DFT results

When a (0 0 1)-oriented surface of orthorhombic Nb$_8$Fe (Fmmm, no. 69) (13.6-Å-thick slab) is calculated with HSE06 (remark: doubtful: it includes the strain energy of another functional's geometry), the surface energy is 2.45 J/m².